ZrWGe (Pnma)
functional: GGA-PBEsol
density of states within about 0.4 eV of the Fermi level: 0.413 states/eV per atom

Bi1 Br6 In1 K2 (R3, no. 146), As(Bi), 1 in every 4 substituted
functional: evGW0@PBEsol
theoretical widest gap near the Fermi level: 2.635 eV
theoretical gap between filled and empty levels: 2.635 eV

TaNi6Ga (P4/mmm)
functional: OFR2
theoretical band gap: 0.00 eV

Cd2 Se1 Te2 Zn1(100) (Cmc21, no. 36), t_film = 19.8 Å
functional: r²SCAN
theoretical smallest direct gap: 1.679 eV

Al2 Cu1 Hf1 (P4/mmm, no. 123), Zr(Hf), 1 in every 8 substituted
functional: HSE
substitution energy: -0.32 eV

Ca1 Ni2 P4(100) (Fddd, no. 70), t_film = 3.8 Å
functional: LDA
work function: 4.58 eV

Se4 V5 (I4/m, no. 87), Co(V) (12-fold site), 1 in every 15 substituted
functional: GGA-PBEsol
substitution energy: 1.19 eV

LiCu3ZrSe4 (P-43m)
functional: HSE
density: 5.008 g/cm³
mean distance to the nearest neighbour: 2.520 Å
lattice constant a: 5.853 Å
mean distance from Cu to its 4 nearest neighbours: 2.526 Å